Computed values

Within r²SCAN, Mg2Pt3Ga [R-3m] is found to have a calculated band gap of 0.0 eV.
CsCaTbCl6 (cesium calcium terbium chloride) [P312] was studied in HSE06 (remark: 4f levels left out), where its calculated band gap equals 7.0 eV.
Within r²SCAN, intermetallic Ni2RhAu [P4/mmm] is found to have a calculated band gap of 0.0 eV.
NaMnF3 (sodium manganese trifluoride) [R3c] was studied in HSE06, where its calculated band gap equals 5.1 eV.